Within r²SCAN+rVV10, the (110) surface of HgCo2S4 in Fd-3m (no spin) (remark: may be polar) is found to have a surface energy of 1.09 J/m2.
Within r2SCAN, dichromium boride(103) in I4/mcm, No. 140 (non-spin-polarized) is found to have a surface energy of 3.93 J/m2.
intermetallic KAg9Zn2(310) in I41/amd, No. 141 was studied in r2SCAN, where its surface energy equals 0.77 J/m2.
N3NaSi2(110) in Cmc21, No. 36 was studied in r2SCAN, where its surface energy equals 1.56 J/m2.